Simulation summary

According to r²SCAN, PtHg2 (space group P4/mmm) (r2SCAN structure) (remark: the lattice has imaginary phonons at 295 K in one or more functionals) has a ballistic conductance per area (across the (001) plane) of 0.536 ×10¹⁵ S/m², a ballistic conductance per area (across the (100) plane) of 0.540 ×10¹⁵ S/m², a ballistic conductance per area (across the (110) plane) of 0.663 ×10¹⁵ S/m², a ballistic conductance per area (across the (101) plane) of 0.500 ×10¹⁵ S/m² and a ballistic conductance per area (across the (111) plane) of 0.486 ×10¹⁵ S/m². According to PBEsol, Nb5Si3 (space group I4/mcm, No. 140) (r2SCAN structure) has a ballistic conductance per area (across the (001) plane) of 0.435 ×10¹⁵ S/m², a ballistic conductance per area (across the (100) plane) of 0.403 ×10¹⁵ S/m², a ballistic conductance per area (across the (110) plane) of 0.408 ×10¹⁵ S/m², a ballistic conductance per area (across the (101) plane) of 0.415 ×10¹⁵ S/m² and a ballistic conductance per area (across the (111) plane) of 0.416 ×10¹⁵ S/m². According to r²SCAN, CaPtSi (space group Pnma, No. 62) (r2SCAN structure, axes b < a < c) has a ballistic conductance per area (across the (001) plane) of 0.423 ×10¹⁵ S/m², a ballistic conductance per area (across the (100) plane) of 0.375 ×10¹⁵ S/m², a ballistic conductance per area (across the (010) plane) of 0.552 ×10¹⁵ S/m², a ballistic conductance per area (across the (110) plane) of 0.510 ×10¹⁵ S/m², a ballistic conductance per area (across the (101) plane) of 0.430 ×10¹⁵ S/m² and a ballistic conductance per area (across the (011) plane) of 0.540 ×10¹⁵ S/m². According to r2SCAN + spin-orbit coupling, AsLa5Pb3 (space group P6_3/mcm, No. 193) (r2SCAN structure) (remark: its Fermi surface is small, so slight doping could change this greatly) has a ballistic conductance per area (across the (0001) plane) of 0.0192 ×10¹⁵ S/m², a ballistic conductance per area (across the (10-10) plane) of 0.0163 ×10¹⁵ S/m², a ballistic conductance per area (across the (11-20) plane) of 0.0163 ×10¹⁵ S/m² and a ballistic conductance per area (across the (10-11) plane) of 0.0184 ×10¹⁵ S/m². According to PBEsol, hexagonal BaS3Ti (space group P6_3/mmc, No. 194) (r2SCAN structure) (remark: its Fermi surface is small, so slight doping could change this greatly; it has a gap, or nearly one, in some functional, so may be no metal) has a ballistic conductance per area (across the (0001) plane) of 0.0618 ×10¹⁵ S/m², a ballistic conductance per area (across the (10-10) plane) of 0.0384 ×10¹⁵ S/m², a ballistic conductance per area (across the (11-20) plane) of 0.0387 ×10¹⁵ S/m² and a ballistic conductance per area (across the (10-11) plane) of 0.0521 ×10¹⁵ S/m². At the PBEsol level, In4PbSr3 (space group Cmcm, No. 63) (r2SCAN structure, axes a < b < c) shows a ballistic conductance per area (across the (001) plane) of 0.0959 ×10¹⁵ S/m², a ballistic conductance per area (across the (100) plane) of 0.148 ×10¹⁵ S/m², a ballistic conductance per area (across the (010) plane) of 0.111 ×10¹⁵ S/m², a ballistic conductance per area (across the (110) plane) of 0.143 ×10¹⁵ S/m², a ballistic conductance per area (across the (101) plane) of 0.146 ×10¹⁵ S/m² and a ballistic conductance per area (across the (011) plane) of 0.109 ×10¹⁵ S/m². At the LAK level, β-MoB (space group Cmcm) (r2SCAN structure, axes c < a < b) shows a ballistic conductance per area (across the (111) plane) of 1.04 ×10¹⁵ S/m². According to r²SCAN, D019 Mg3Sn (r2SCAN structure) has a ballistic conductance per area (across the (0001) plane) of 0.725 ×10¹⁵ S/m², a ballistic conductance per area (across the (10-10) plane) of 0.608 ×10¹⁵ S/m², a ballistic conductance per area (across the (11-20) plane) of 0.616 ×10¹⁵ S/m² and a ballistic conductance per area (across the (10-11) plane) of 0.680 ×10¹⁵ S/m². At the LAK level, NaSi6 (space group Cmcm, No. 63) (r2SCAN structure, axes a < b < c) shows a ballistic conductance per area (across the (001) plane) of 0.277 ×10¹⁵ S/m², a ballistic conductance per area (across the (100) plane) of 0.451 ×10¹⁵ S/m², a ballistic conductance per area (across the (010) plane) of 0.169 ×10¹⁵ S/m², a ballistic conductance per area (across the (110) plane) of 0.430 ×10¹⁵ S/m², a ballistic conductance per area (across the (101) plane) of 0.442 ×10¹⁵ S/m² and a ballistic conductance per area (across the (011) plane) of 0.211 ×10¹⁵ S/m². According to r²SCAN, La3TlC (space group Pm-3m) (r2SCAN structure) has a ballistic conductance per area (across the (001) plane) of 0.216 ×10¹⁵ S/m², a ballistic conductance per area (across the (110) plane) of 0.217 ×10¹⁵ S/m² and a ballistic conductance per area (across the (111) plane) of 0.219 ×10¹⁵ S/m². According to PBEsol, K2Cu5Te5 (space group Cmcm) (r2SCAN structure, axes a < b < c) (remark: without dispersion, so weakly bound layers or chains may lie too far apart) has a ballistic conductance per area (across the (111) plane) of 0.272 ×10¹⁵ S/m². At the HSE06 level, Ca7N2Tl3 (space group Cmmm, No. 65) (r2SCAN structure, axes c < a < b) shows a ballistic conductance per area (across the (001) plane) of 0.396 ×10¹⁵ S/m², a ballistic conductance per area (across the (100) plane) of 0.247 ×10¹⁵ S/m², a ballistic conductance per area (across the (010) plane) of 0.133 ×10¹⁵ S/m², a ballistic conductance per area (across the (110) plane) of 0.248 ×10¹⁵ S/m², a ballistic conductance per area (across the (101) plane) of 0.397 ×10¹⁵ S/m² and a ballistic conductance per area (across the (011) plane) of 0.396 ×10¹⁵ S/m². According to r2SCAN + spin-orbit coupling, IrLuSi (space group Pnma, No. 62) (r2SCAN structure, axes b < a < c) has a ballistic conductance per area (across the (111) plane) of 0.231 ×10¹⁵ S/m². According to r2SCAN + spin-orbit coupling, NaTl (space group Fd-3m, No. 227) (r2SCAN structure) (remark: the lattice has imaginary phonons at 295 K in one or more functionals) has a ballistic conductance per area (across the (001) plane) of 0.0931 ×10¹⁵ S/m², a ballistic conductance per area (across the (110) plane) of 0.0960 ×10¹⁵ S/m² and a ballistic conductance per area (across the (111) plane) of 0.0994 ×10¹⁵ S/m². According to LAK, Br3CsHg (space group Pm-3m, No. 221) (r2SCAN structure) (remark: without dispersion, so weakly bound layers or chains may lie too far apart; its Fermi surface is small, so slight doping could change this greatly) has a ballistic conductance per area (across the (001) plane) of 0.0296 ×10¹⁵ S/m², a ballistic conductance per area (across the (110) plane) of 0.0331 ×10¹⁵ S/m² and a ballistic conductance per area (across the (111) plane) of 0.0335 ×10¹⁵ S/m². According to HSE06, Ca3Al2Ge2 (space group Immm) (r2SCAN structure, axes a < b < c) has a ballistic conductance per area (across the (111) plane) of 0.249 ×10¹⁵ S/m². At the r2SCAN + spin-orbit coupling level, Hg2Sr (space group Imma, No. 74) (r2SCAN structure, axes a < b < c) shows a ballistic conductance per area (across the (111) plane) of 0.384 ×10¹⁵ S/m². According to r2SCAN + spin-orbit coupling, La3Sn7 (space group Cmmm, No. 65) (r2SCAN structure, axes a < c < b) has a ballistic conductance per area (across the (111) plane) of 0.289 ×10¹⁵ S/m². According to HSE06, AgCa2Pd2 (space group Immm, No. 71) (r2SCAN structure, axes a < b < c) has a ballistic conductance per area (across the (111) plane) of 0.469 ×10¹⁵ S/m². At the TASK level, C14 Os2Sc (remark: not checked against measurements) shows a ballistic conductance per area (across the (0001) plane) of 0.952 ×10¹⁵ S/m², a ballistic conductance per area (across the (10-10) plane) of 0.465 ×10¹⁵ S/m², a ballistic conductance per area (across the (11-20) plane) of 0.475 ×10¹⁵ S/m², a ballistic conductance per area (across the (10-11) plane) of 0.662 ×10¹⁵ S/m² and a ballistic conductance per area (mean over all planes) of 0.690 ×10¹⁵ S/m². At the PBEsol level, spinel CuRh2S4 (r2SCAN structure) shows a ballistic conductance per area (across the (001) plane) of 0.270 ×10¹⁵ S/m², a ballistic conductance per area (across the (110) plane) of 0.295 ×10¹⁵ S/m² and a ballistic conductance per area (across the (111) plane) of 0.307 ×10¹⁵ S/m². At the LAK level, AgGeLi2 (space group R-3m, No. 166) (r2SCAN structure) shows a ballistic conductance per area (across the (0001) plane) of 0.172 ×10¹⁵ S/m², a ballistic conductance per area (across the (10-10) plane) of 0.395 ×10¹⁵ S/m², a ballistic conductance per area (across the (11-20) plane) of 0.386 ×10¹⁵ S/m² and a ballistic conductance per area (across the (10-11) plane) of 0.394 ×10¹⁵ S/m². According to LAK, Na2Tl (space group C222_1, No. 20) (r2SCAN structure, axes a < c < b) has a ballistic conductance per area (across the (111) plane) of 0.0610 ×10¹⁵ S/m². According to PBEsol, BCoW (space group Pnma, No. 62) (r2SCAN structure, axes b < a < c) has a ballistic conductance per area (across the (111) plane) of 0.219 ×10¹⁵ S/m².